formula  symmetry  theory  remark  result
F$_3$Xe  P2$_1$/c, monoclinic  rVV10  -  electron effective mass 1.66 m_0
In$_5$SbSe$_9$  P31m, trigonal  r2SCAN+D4  doubtful: it includes the strain energy of another functional's geometry  ΔE$_f$ -0.62 eV atom⁻¹